With TASK on r2SCAN geometries, we obtain for SiC (polytype 3C, space group F-43m, dopant Sb, C-site dopant occupancy 3.7%, concentration 1.8×10²¹ cm⁻³) (without spin-orbit coupling, periodic arrangement of neutral dopant atoms, undoped bulk r2SCAN cell dimensions) (remark: not checked against measurements) a Fermi level position with respect to the conduction band edge (E$_F$ − E$_c$) of 0.679 eV.
Calculations on a surface Ti atom (bonded to 5 O, and to N of the adsorbate; 1.0 Å below the adsorbate-free surface's top heavy atom) beside the adsorbed product of the step Hf(NMe2)4 → Hf(NMe2)3* + NMe2* on pristine rutile TiO$_2$(110) (coverage 0.87 × 10¹⁴ cm⁻²) with r2SCAN on r2SCAN+rVV10 geometries (remark: the product may have lower forms; less sure, as electrons probably drifted into a level that the hole pulls down) yield a Bader charge on core-ionised Ti, counting the hole's positive charge of 2.00 e.
With HSE06 on r2SCAN geometries, we obtain for interstitial Cu in amorphous HfO$_2$ (defect charge 0, energetically preferred site of each cell, arithmetic mean over cells) (remark: not checked against measurements; a learned potential made the glass; charge or spin leaves the guest in some cells; the glass settled further in some cells) a solution energy relative to a free Cu atom of -0.68 eV.
With optB88-vdW//rev-vdW-DF2, we obtain for CH2C(O)CCHCHC_ads on rhodium (211) (remark: the same calculation in rev-vdW-DF2 missed its lab check) a formation energy (gas-phase references: CH$_4$, H$_2$O, H$_2$) of 5.49 eV.
Calculations on interstitial H in amorphous In-Ga-Zn oxide (In:Ga:Zn = 1:1:2) (162-atom sample no. 1) with HSE06 hybrid DFT (remark: a learned potential made the glass; the activation energy is too high, to judge by measurements) yield a long-range migration barrier from the lowest-energy site, charge state +1 of 1.35 eV.
Calculations on the reaction Ir(C2H4)2(Cp)* + O* → Ir(C2H4)2* + cyclo[CH(O)CHCHCHCH]* on Ir(111) with r2SCAN+rVV10//rev-vdW-DF2 (remark: this method puts whole depositions too far uphill) yield a reaction energy at infinite separation of the adsorbed species of -2.56 eV.
With DFT (PBEsol), we obtain for ZrO$_2$:Gd (Pca2₁, 6.25% cation-site substitution, 1.56% of O sites vacant for charge balance) ((111) layer strained biaxially by 0%, random alloy modelled by a single Zr$_{30}$Gd$_2$O$_{63}$ SQS, no domain walls, long axis as 1 and polarization direction as 3, fluorite taken as the nonpolar reference) (remark: not checked against measurements) a C$_{11}$ of 343 GPa, a C$_{22}$ of 366 GPa, a C$_{33}$ of 370 GPa, a C$_{23}$ of 130 GPa, a C$_{13}$ of 115 GPa and a C$_{12}$ of 144 GPa.
With r2SCAN+rVV10, we obtain for a pseudomorphic V film on Al(100) an epitaxial strain vs. relaxed bcc (100) of the film material (tension > 0) of -5.2 %.
With PBEsol on rescaled r2SCAN geometries, we obtain for RuAl (Pm-3m) (remark: not checked against measurements) a bulk ballistic conductance per unit area along [010] at 300 K of 1.28 ×10¹⁵ S/m².
Calculations on a C atom (in CH3O; bonded to 3 H and O) of reacted MeOH (split into CH3O (on Si) and H (on N)) on bare (0001) β-Si$_3$N$_4$ (coverage 0.67 × 10¹⁴ cm⁻²) with HSE06 ΔSCF on r2SCAN+rVV10 geometries (remark: not checked against measurements; the surface is metastable, as it has a lower form; other products may be lower) yield a C 1s ΔBE vs. C bonded to 3 H and O in MeOH gas of -1.15 eV.
Calculations on gaseous MoCp2F⁺ (cation of: bis(cyclopentadienyl)fluoromolybdenum) with ωB97M-V//ωB97X-D3(BJ) yield a lowest-energy spin multiplicity of 1.
Calculations on Hf$_{0.5}$Zr$_{0.5}$O$_2$ in the tetragonal P42/nmc phase with 6.25% cerium substitution on the cation sublattice (ε$_{xx}$ = ε$_{yy}$ = -1% referred to the polar phase's (111) plane, this phase's own lowest-energy orientation, one SQS realization, Hf$_{15}$Zr$_{15}$Ce$_2$O$_{64}$) with DFT (PBEsol) (remark: not checked against measurements) yield a min(a$_{pc}$, b$_{pc}$, c$_{pc}$) of 5.067 Å, a pseudocubic lattice parameter b$_{pc}$, with a$_{pc}$ ≤ b$_{pc}$ ≤ c$_{pc}$ of 5.073 Å and a length of the longest pseudocubic cell edge of 5.192 Å.